Calculated properties

| Crystal | Space group | System | Method | Remark | Principal ²⁷Al hyperfine value (smallest in size) [MHz] | Principal ²⁷Al hyperfine value (middle in size) [MHz] | Principal ²⁷Al hyperfine value (largest in size) [MHz] |
|---|---|---|---|---|---|---|---|
| θ-alumina | C2/m, monoclinic | Mg_{Al}–V_{O} complex, charge 0, spin 1/2, on the O site with 3 Al at a mean 1.83 Å and the Al site with 6 O at a mean 1.93 Å, about C1 symmetry, nucleus: Al with 5 O at 1.85 to 1.91 Å, 3.45 Å from the atom with the most spin | hybrid DFT (HSE06) | this charge is never the stable one; the isotropic part lacks core polarization | 36.5 | 36.6 | 54.0 |